{"formula": "K5SnAs3", "sg": "P21/c", "case": "+1% biaxial strain in the (001) plane, other dimensions held", "xc": "DFT (PBEsol)", "computed E_g (direct) [eV]": 0.548}